First-principles data

Formula & Space group & Case & Functional & Remark & Electronic density of states near the Fermi level (within about 0.2 eV) [states/eV per atom] \\
\hline
ScAuSi & P-6m2 & -1% biaxial strain in the (0001) plane & WC & doubtful: the average over energy may be far from the value at the Fermi level itself, and can even change the other way & 0.365 \\